Computed values

Formula, System, Functional, Hole mass (harmonic mean over directions) [m_e], Energy relative to the unstrained cell [meV/atom], "Uniaxial stress, positive in tension [GPa]"
cooperite (PtS), -0.75% axial strain in the [001] direction, PBE, 0.436, 0.603, -1.353